Computed values

crystal, case, method, mean length of its Si-N bonds to the surface (before the kick) [Å], Si-F bond length within the group (before the kick) [Å], total Bader charge of the group (before the kick) [e], Bader charge of the kicked Si (before the kick) [e], mean Bader charge of the N bonded to it (before the kick) [e]
"initially bare β-Si3N4(10-10), then modified (added HF: 0.8 per nm²)", "recoil ejection of SiF from the surface, outward momentum normal to the surface imparted to the entire SiF moiety, attached via 3 Si–N bonds with its Si lying 1.58 Å beneath the topmost atom, 1.32 nm² simulation cell, 0 K", r2SCAN, 1.72, 1.59, 2.29, 3.14, -2.30